Calculations on a (401)-oriented surface of monoclinic ScHf5N4 (space group C2/m) with DFT-LDA yield a surface energy of 2.38 J/m2.
Calculations on a (10-10)-oriented surface of WC-type niobium(III) nitride with r2SCAN+rVV10 yield a surface energy of 3.21 J/m2.
Calculations on a (210)-oriented surface of tetragonal Rh2WO6 (space group P42/mnm) with DFT (r2SCAN) yield a surface energy of 1.57 J/m2.
Calculations on a (1-10)-oriented surface of triclinic LaBN2 (space group P-1) with DFT (r2SCAN) yield a surface energy of 1.07 J/m2.
Calculations on a (001)-oriented surface of orthorhombic La4Pd3Cu (space group Pmm2) with DFT-LDA yield a surface energy of 0.82 J/m2.
Calculations on a (210)-oriented surface of tetragonal Ta4W (space group I4/m) with DFT (PBEsol) yield a surface energy of 2.88 J/m2.
Calculations on a (311)-oriented surface of tetragonal Ti2FeRu4RhB2 (space group P4/mbm) with DFT (r2SCAN) yield a surface energy of 2.78 J/m2.
With DFT (r2SCAN), we obtain for the (111) surface of Y2Sc3Rh2 (space group C2/c) (remark: perhaps lowered by a distortion) a surface energy of 1.20 J/m2.
Calculations on a (131)-oriented surface of orthorhombic ZrTi2Ge (space group Cmcm) with r2SCAN+rVV10 yield a surface energy of 2.10 J/m2.
With DFT (r2SCAN), we obtain for a (210)-oriented surface of anti-rutile dititanium nitride a surface energy of 2.41 J/m2.
With r2SCAN+D4, we obtain for a (30-2)-oriented surface of kermesite (antimony oxysulfide) a surface energy of 0.27 J/m2.
With DFT (r2SCAN), we obtain for a (001)-oriented surface of tetragonal YZrPd6 (space group P4/mmm) a surface energy of 1.65 J/m2.